Computed values

With rVV10, we obtain for a sheet of Hf3ZrSeTe7 [Cm] (2 layers) a cleavage energy of 0.42 J/m2.
With DFT (r2SCAN), we obtain for the neutral copper vacancy (V$_{Cu}$) in Al2 Co1 Cu1 Ir2 Ti2 [No. 115] (32-atom cell) a mean outward shift of the defect site's first shell of neighbours of -0.061 Å and a largest shift of a host atom of 0.090 Å.
With MS-PBEl, we obtain for N8 Nb1 Ti7 [No. 166] a density of states within about 0.4 eV of the Fermi level of 0.407 states/eV per atom.
Calculations on As3 Be2 Ge1 P1 Si1 [No. 1] with DFT-PBEsol yield a longitudinal speed of sound in a polycrystal of 6.197 km/s, a transverse speed of sound in a polycrystal of 3.731 km/s and an elastic Debye temperature of 463.0 K.
With DFT (r2SCAN), we obtain for La6In2Al [P-62m] a lattice constant a of 8.584 Å, a lattice constant c of 4.717 Å, a density of 6.013 g/cm³, a mean distance to the nearest neighbour of 3.316 Å and a shortest distance between two atoms of 3.212 Å.
With hybrid DFT (HSE06), we obtain for a neutral beryllium-on-zinc antisite (Be$_{Zn}$) in Be1 Mg1 O4 Zn2 [No. 121] (40-atom cell, from the pure elements) (remark: doubtful: it includes the strain energy of another functional's geometry) a formation energy of -2.15 eV.
Calculations on the neutral carbon vacancy (V$_{C}$) (site 1 of 2) in C4 O1 Ti5 [No. 166] (40-atom cell) with DFT (r2SCAN) yield a density of states within about 0.4 eV of the Fermi level of 0.338 states/eV per atom.
Calculations on Sc substituting for Hf (site 4 of 4) in Hf7TiC8 [C2/m] (14.3% Sc) with PBEsol+DMFT yield a largest lasting moment of a d shell in the paramagnet of 0.039 μB and a largest instantaneous moment of a d shell of 1.467 μB.
With hybrid DFT (HSE06), we obtain for a neutral sulfur-on-mercury antisite (S$_{Hg}$) (site 2 of 2) in Cd1 Hg3 S2 Te2 [No. 38] (32-atom cell, from the pure elements) (remark: doubtful: it includes the strain energy of another functional's geometry) a formation energy of 1.88 eV.
Calculations on Mo2 Se3 Te1 [No. 12] with rVV10 (remark: doubtful) yield a mean electron effective mass of 0.64 m_e.
With DFT-PBEsol, we obtain for a substitutional chromium impurity at the tantalum site (Cr$_{Ta}$) in wolframite-type GaTaO$_4$ (1 in 8) a net spin moment of the cell of 1 μB and a largest spin moment on one atom of 0.834 μB.
With HISS, we obtain for a (100)-oriented surface of Na2 Ni1 O2 Rb1 [No. 139] (6.9 Å film) a net magnetic moment of 0.17 μB/atom.
Calculations on Te substituting for S (site 2 of 3) in Pb6S5Se [P-3m1] (1 in 15) with DFT (r2SCAN) yield a substitution energy of 0.66 eV.
With MACE-MPA-0 (machine-learned potential), we obtain for a substitutional silicon impurity at the germanium site (Si$_{Ge}$) (9-fold site) in Ge3 Zr5 [No. 69] (1 in 12) a substitution energy of -0.15 eV.
With hybrid DFT (HSE06), we obtain for the neutral scandium vacancy (V$_{Sc}$) (site 2 of 2) in Ga3 In3 N8 Sc2 [No. 8] (32-atom cell) (remark: doubtful: the cell, or its vacuum, may be too small for this result) a theoretical widest gap near the Fermi level of 1.547 eV, a theoretical gap between filled and empty levels of 1.547 eV, a net spin moment of the cell of 1 μB and a largest spin moment on one atom of 0.707 μB.
With hybrid DFT (HSE06), we obtain for VRh2Pt [Ama2] a density of states within about 0.4 eV of the Fermi level of 0.581 states/eV per atom.